DFT results

r²SCAN run on BaInI3 (Pnma) finished: density = 4.70 g/cc, ΔE vs. competing phases = 16 meV atom⁻¹, crystal binding energy relative to isolated atoms = 3.10 eV/atom
r²SCAN run on monoclinic Lu5 Si4 (#14) finished: density = 8.55 g/cc, crystal binding energy relative to isolated atoms = 5.27 eV/atom, DOS(EF) = 0.449 per eV per atom; vs experiment: Lu5 Si4 (phase not stated): density = 8.658 g/cm³ (X-ray)
r2SCAN+rVV10 run on orthorhombic Hf1 Ru1 Te4 (#62) finished: density = 8.27 g/cc, ΔE vs. competing phases = 163 meV atom⁻¹, crystal binding energy relative to isolated atoms = 4.41 eV/atom
r2SCAN+rVV10 run on tetragonal K1 Mg1 Na1 Se4 Sn1 (#82) finished: density = 3.75 g/cc, ΔE vs. competing phases = 24 meV atom⁻¹, crystal binding energy relative to isolated atoms = 3.38 eV/atom
r²SCAN run on orthorhombic Li1 S4 Si1 Sr4 (#50) finished: density = 3.22 g/cc, ΔE vs. competing phases = 52 meV atom⁻¹, crystal binding energy relative to isolated atoms = 4.49 eV/atom
r²SCAN run on Ir6Zn (I4/mmm) finished: density = 20.48 g/cc, ΔE vs. competing phases = 28 meV atom⁻¹, crystal binding energy relative to isolated atoms = 6.36 eV/atom, DOS(EF) = 0.75 per eV per atom
r²SCAN run on hexagonal Al1 Nb3 O6 (#182) finished: density = 6.08 g/cc, ΔE vs. competing phases = 62 meV atom⁻¹, crystal binding energy relative to isolated atoms = 6.70 eV/atom
r2SCAN+U run on MgCoHfO4 (P4122) finished: density = 6.61 g/cc, ΔE vs. competing phases = 40 meV atom⁻¹
r²SCAN run on orthorhombic Pr2SiO4Te finished: density = 6.34 g/cc, ΔE vs. competing phases = -38 meV atom⁻¹; vs experiment: Pr2SiO4Te (β, monoclinic): density = 5.981 g/cm³ (single crystal, calculated from X-ray cell)
r²SCAN run on orthorhombic Ag1 C1 O3 (#63) finished: density = 4.67 g/cc, ΔE vs. competing phases = 33 meV atom⁻¹, crystal binding energy relative to isolated atoms = 4.67 eV/atom, DOS(EF) = 0.27 per eV per atom
r²SCAN run on hexagonal N1 W1 (#186) finished: density = 16.21 g/cc, ΔE vs. competing phases = 216 meV atom⁻¹, crystal binding energy relative to isolated atoms = 6.64 eV/atom, DOS(EF) = 0.39 per eV per atom; vs experiment: N1 W1 (phase not stated): density = 15940 kg/m³
r²SCAN run on tetragonal Ge2 Si1 V1 W4 (#140) finished: density = 13.86 g/cc, ΔE vs. competing phases = 87 meV atom⁻¹, crystal binding energy relative to isolated atoms = 6.20 eV/atom, DOS(EF) = 0.45 per eV per atom
r²SCAN run on V2W2O11 (Pnma) finished: density = 4.99 g/cc, ΔE vs. competing phases = 105 meV atom⁻¹, crystal binding energy relative to isolated atoms = 6.05 eV/atom
r²SCAN run on Zn5BeCl4 (I-4) finished: density = 3.88 g/cc, crystal binding energy relative to isolated atoms = 2.16 eV/atom, DOS(EF) = 0.129 per eV per atom
r²SCAN run on orthorhombic La1 Na1 O6 Ti2 (#26) finished: density = 5.06 g/cc, ΔE vs. competing phases = -23 meV atom⁻¹, crystal binding energy relative to isolated atoms = 6.48 eV/atom
r2SCAN+rVV10 run on tetragonal Bi1 Na1 S1 Te1 (#129) finished: density = 5.61 g/cc, ΔE vs. competing phases = 73 meV atom⁻¹, crystal binding energy relative to isolated atoms = 3.01 eV/atom